Simulation summary

AuAsTe in Pca21
functional: r2SCAN+D4
mean atomic volume: 26 A^3/atom